First-principles data

Compound, Space group, Case, Method, Result
rhombohedral Al4C3, -, (10-10) in-plane biaxial strain of +1%, HSE, calculated minimum vertical band gap 2.900 eV
RhCdTlCl6, P312, (10-10) in-plane biaxial strain of -1%, HSE, calculated minimum vertical band gap 3.385 eV; strain energy per atom 0.526 meV per atom; mean in-plane normal stress in the tension-positive convention -0.294 GPa
Mg5Cd2O7, R3m, -, PBEsol0+SOC, calculated minimum vertical band gap 2.218 eV
HfMg2O4, Imma, -, HSE, calculated minimum vertical band gap 6.002 eV